{"compound": "K2MnF5", "space_group": "C2/m", "method": "PBE+U", "magnetic moment per atom [μ_B/atom]": 0.50}
{"compound": "stannite-type Cu2MnSnSe4", "system": "+1.8% shear strain between [001] and [100]", "method": "r2SCAN meta-GGA", "magnetic moment per atom [μ_B/atom]": 0.61}
{"compound": "kutnahorite (CaMnC2O6)", "method": "LDA+U", "magnetic moment per atom [μ_B/atom]": 0.50}
{"compound": "FeNiB2", "space_group": "Amm2", "system": "-2% uniaxial strain along [010]", "method": "vdW-DF-C09", "magnetic moment per atom [μ_B/atom]": 0.18}